Computed values

With WC, we obtain for Al$_4$CuPt(100) (space group I422, no. 97) (6.1-Å-thick slab) (remark: doubtful) an electronic density of states near the Fermi level (within about 0.2 eV) of 0.497 states/eV per atom.
Calculations on O3-type sodium thiochromite(11$\bar{2}$0) (7.1-Å-thick slab) with HSEsol yield a calculated energy band gap of 1.46 eV.
Calculations on a neutral Nb-on-Si antisite (site 2 of 4) in Ta3NbSi4C8 (space group P3m1) (48-atom cell) with r2SCAN yield an electronic density of states near the Fermi level (within about 0.4 eV) of 0.192 states/eV per atom.
With PBEsol, we obtain for Ga$_4$P$_2$AsSb(010) (space group Cm, no. 8) (8.0-Å-thick slab) an E$_{vac}$ − E$_{VBM}$ of 5.02 eV.
Calculations on As substituting for Se in a sheet of NbSe2 (12.5% As) with PBE (remark: doubtful) yield a vacuum work function of 5.43 eV.
Calculations on rock-salt lanthanum monoantimonide (space group Fm$\bar{3}$m, no. 225) with r²SCAN+D4 (remark: doubtful) yield an electronic density of states near the Fermi level (within about 0.2 eV) of 0.074 states/eV per atom.
Calculations on the (010) surface of In3PAsSb (space group Cm) (6.5 Å film) with PBEsol yield a specific surface energy of 0.56 J m-2.
With PBE+D3(BJ), we obtain for a substitutional vanadium impurity at the Pt site in PtSSe (space group P$\bar{3}$m1, no. 164) (site fraction 1/8) an electronic density of states near the Fermi level (within about 0.4 eV) of 0.266 states/eV per atom, a spin polarization P close to the Fermi level of 32.65 %, a total magnetization of the cell of 1.537 μB and a largest local spin magnetic moment μ$_{spin}$ of 1.528 μB.